DFT results

G0W0 with spin-orbit coupling predicts that AlTaO4 (P2/c) has a calculated Eg of 6.0 eV. HSE06 hybrid DFT gives SrSe3 (P-421m) a calculated Eg of 2.0 eV. an optimally tuned hybrid with spin-orbit coupling gives Sr3Ga2O6 (I4/mmm) a calculated Eg of 3.8 eV. HSE06 hybrid DFT gives Hf4AuC2N (R-3m) a calculated Eg of 0.0 eV.